Computed values

- Ca-Zr co-doped wurtzite AlN with 8.33% Ca and 8.33% Zr on the cation sites, (0001) film at +3% biaxial strain, one quasi-random Al40Ca4Zr4N48 cell: r²SCAN (remark: the same calculation in r2SCAN+rVV10 missed its lab check) electromechanical coupling coefficient k_t² 19.5 %
- an isolated pair of neutral Be and Ta atoms, lowest electronic state found, relative to the separate atoms: scalar-relativistic CCSD(T) (remark: not checked against measurements) potential energy of interaction with the atoms 0.45 Å apart 640.3 eV, potential energy of interaction with the atoms 0.5 Å apart 467.0 eV, potential energy of interaction with the atoms 0.6 Å apart 263.8 eV
- Y2Ni2In (P4/mbm), r2SCAN structure: HSE average Fermi velocity 5.42 ×10⁵ m/s
- a-InGaZnO (In:Ga:Zn = 2:1:2), O atom (neighbours Zn at 1.98 Å (which has 4 O), In at 2.12 Å (6 O), In at 2.14 Å (3 O); 3.44 Å from the defect) at an O vacancy holding one H (charge 0; as H on metal; the missing O was bonded to 2 In and 1 Ga; nearest metals Ga at 1.6 Å, In at 1.8 Å, In at 3.2 Å, Ga at 3.2 Å and Zn at 3.5 Å): LAK on r²SCAN geometries (remark: not checked against measurements; a learned potential made the glass; this form is never the stable one in HSE06) one-third of the trace of the ¹⁷O hyperfine tensor -39.3 MHz, smallest-magnitude principal component of the oxygen-17 hyperfine interaction -25.3 MHz, intermediate-magnitude ¹⁷O A-tensor principal component -25.7 MHz, principal ¹⁷O hyperfine coupling constant of largest magnitude -66.7 MHz
- pair of neutral H and Co atoms in vacuum, lowest electronic state found, spin-unrestricted: scalar-relativistic r²SCAN excess of α over β electrons at an interatomic distance of 0.05 Å 2, excess of α over β electrons at an interatomic distance of 0.07 Å 2, excess of α over β electrons at an interatomic distance of 0.1 Å 2, excess of α over β electrons at an interatomic distance of 0.125 Å 2, excess of α over β electrons at an interatomic distance of 0.15 Å 2, excess of α over β electrons at an interatomic distance of 0.2 Å 2
- wurtzite aluminium nitride, interstitial tantalum, charge +5, no free-carrier scattering, 1e20 defects/cm³: PBEsol (partly with r²SCAN force constants) + T-matrix and Boltzmann transport (remark: the same calculation in r2SCAN missed its lab check on dopants that give free carriers; the defect's scattering is probably a little low) mean phonon scattering rate at 2 THz due solely to defect-induced IFC changes 1.3 ns⁻¹, mean phonon scattering rate at 3 THz due solely to defect-induced IFC changes 12 ns⁻¹, mean phonon scattering rate at 4 THz due solely to defect-induced IFC changes 220 ns⁻¹, mean phonon scattering rate at 6 THz due solely to defect-induced IFC changes 190 ns⁻¹, mean phonon scattering rate at 8 THz due solely to defect-induced IFC changes 300 ns⁻¹, mean phonon scattering rate at 12 THz due solely to defect-induced IFC changes 390 ns⁻¹
- a-InGaZnO (In:Ga:Zn = 5:1:3), O atom (bonded to 2 In and 2 Zn; 3.22 Å from the defect) at an O vacancy holding one H (charge -1; as H on metal; the missing O was bonded to 1 Ga and 2 Zn; nearest metals In at 1.6 Å, In at 1.8 Å, Zn at 1.9 Å, Zn at 3.5 Å and In at 3.6 Å): LAK on r²SCAN geometries (remark: such values missed their lab check; a learned potential made the glass; it may ionize in a larger cell; metals trap two of the electrons, and in HSE06 such forms are almost never as stable as charge +1) ¹⁷O quadrupolar coupling constant C_Q 2.83 MHz
- reaction PH* → H* + P* on Ni/Si-terminated NiSi(010) (axes b < a < c): harmonic transition-state theory on RPBE//rev-vdW-DF2 log10 of the forward rate coefficient in s⁻¹ at 200 °C 11.8, log10 of the forward rate coefficient in s⁻¹ at 300 °C 12.0, log10 of the forward rate coefficient in s⁻¹ at 400 °C 12.2, base-10 logarithm of the per-site reverse rate constant in s⁻¹ at 300 °C and unit coverages 8.4
- 1,2,4-triazole adsorbed on β-Si3N4(0001) with 6.0 NH2 and 6.0 NH per nm², coverage 0.67 per nm², intact: ωB97M-V//r²SCAN+rVV10 (remark: not checked against measurements) adsorption energy (negative if bound) -0.69 eV
- clean (111) surface of iridium, C atom (bonded to H, 2 C and Co; one of 5 alike) of intact adsorbed CoCp2, coverage 0.98 per nm²: r²SCAN+rVV10 (remark: partly dissociated, with a bond stretched by over 18%) r(C-H) 1.08 Å, length of the shortest carbon–carbon bond 1.43 Å, largest bonded C–C distance 1.44 Å, r(C-Co) 1.95 Å, z − z(top heavy atom of the adsorbate-free surface) 3.4 Å
- hafnium zirconate (HfZrO4) (Pc), titanium incorporated on the hafnium sublattice, polar orthorhombic phase, Hf and Zr in alternate (001) planes, charge -2, spin 1, about C1 symmetry, nucleus: Ti with 7 O at 2.15 to 2.41 Å, part of the defect and with the most spin: r²SCAN on HSE06 geometries integrated spin magnetization in the atom's Voronoi volume 1.532 electrons
- [Zn(C2H6O7P2)(H2O)4] (solvent: water), octahedral, singlet, ligand bound by 2 phosphoryl O, protonated at alcohol O and phosphoryl O ×2; ligand, in any protonation state: 1-hydroxyethane-1,1-diphosphonate: B3LYP-D4/C-PCM with no outer waters maximum harmonic vibrational wavenumber 3828 cm⁻¹